DFT results

[r2SCAN+rVV10] La₀.₄₈Hf₀.₄₄Zr₀.₀₈O₁.₇₆ glass (remark: a learned potential made the glass): harmonic phonon specific heat at 100 K = 0.143 J/(g K), harmonic phonon specific heat at 150 K = 0.206 J/(g K), harmonic phonon specific heat at 200 K = 0.252 J/(g K), harmonic phonon specific heat at 250 K = 0.284 J/(g K), harmonic phonon specific heat at 300 K = 0.307 J/(g K), harmonic phonon specific heat at 400 K = 0.334 J/(g K)
[DFT-HSE06] Si₀.₃₃₃₃O₀.₆₆₆₇ glass, Ca incorporated on the Si site (Ca_Si) (remark: this method missed its lab check; a learned potential made the glass; HSE06 spreads holes too much in silica): σ[ε_vert(-1→0) − E_VBM] over sites = 0.09 eV, σ[ε_vert(-1→-2) − E_VBM] over sites = 0.58 eV, σ[ε_vert(-2→-1) − E_VBM] over sites = 0.17 eV
[r2SCAN+rVV10] melt-quenched amorphous HfO2-Ta2O5 (molar ratio 72.6:27.4) (remark: a learned potential made the glass; this method failed its lab check; its conductivities tend to be low): Allen–Feldman κ at 600 K = 0.872 W m⁻¹ K⁻¹
[r2SCAN+rVV10] Sb₂₀Si₃₇Te₄₃ glass (remark: a learned potential made the glass; this method failed its lab check; its conductivities tend to be low): Allen–Feldman (AF) thermal conductivity at T = 300 K = 0.128 W m⁻¹ K⁻¹, thermal diffusivity at 300 K = 0.109 mm²/s
[DFT-r2SCAN] glassy Mg₁₂Ni₆₉Si₁₉ (remark: a learned potential made the glass): Kubo-Greenwood dc resistivity at T = 300 K = 103 μΩ cm
[r2SCAN+rVV10] In₀.₆₈Sn₀.₃₂O₁.₆₆ glass (remark: a learned potential made the glass; this method failed its lab check; its conductivities tend to be low): Allen–Feldman κ at 100 K = 0.435 W m⁻¹ K⁻¹, Allen–Feldman κ at 150 K = 0.573 W m⁻¹ K⁻¹, Allen–Feldman κ at 200 K = 0.669 W m⁻¹ K⁻¹, Allen–Feldman κ at 250 K = 0.735 W m⁻¹ K⁻¹, Allen–Feldman κ at 400 K = 0.836 W m⁻¹ K⁻¹, Allen–Feldman κ at 500 K = 0.866 W m⁻¹ K⁻¹
[r2SCAN+rVV10] Hf₀.₅Si₀.₂₄Ba₀.₁₅Ti₀.₁₁O₁.₈₅ glass (remark: a learned potential made the glass): high-frequency dielectric constant ε_∞ = 3.55, static dielectric constant ε_0 = 15.2
[r2SCAN+rVV10] Ti₀.₉Ge₀.₁O₂ glass (remark: a learned potential made the glass): high-frequency dielectric constant ε_∞ = 5.41, static dielectric constant ε_0 = 28.1